Computed values

CuAu3S2 (C2/m) | r2SCAN meta-GGA | ΔEf: -0.12 eV/atom
Cs2TlBi (Fm-3m) | r2SCAN+rVV10 | ΔEf: -0.23 eV/atom
CoAuO2 (R-3m), no spin | r2SCAN+U | ΔEf: -0.86 eV/atom
Th7Rh3 (P63mc) | r2SCAN meta-GGA | ΔEf: -0.61 eV/atom [expt.: formation enthalpy -757.3 kJ/mol, or -0.7849 eV/atom (hexagonal, 298 K)]
Rb2NaBF6 (Fm-3m) | r2SCAN0 | ΔEf: -2.87 eV/atom
NaIrSi3 (I4mm) | r2SCAN meta-GGA | ΔEf: -0.28 eV/atom
Li2BaMgAs2 (C2/m), spin-unpolarized | DFT (PBE) | ΔEf: -0.87 eV/atom
Tm2Pt2In (P4/mbm) | DFT (PBE) | ΔEf: -1.10 eV/atom